{"formula": "cubic hafnium pyrovanadate", "sg": "Pa-3", "case": "n-type conduction", "xc": "HSE06 + SOC", "600 K Seebeck coefficient when doped to 1e+18 carriers per cubic centimeter [uV/K]": -672, "600 K Seebeck coefficient when doped to 1e+19 carriers per cubic centimeter [uV/K]": -474, "600 K Seebeck coefficient when doped to 1e+20 carriers per cubic centimeter [uV/K]": -279, "600 K Seebeck coefficient when doped to 1e+21 carriers per cubic centimeter [uV/K]": -109}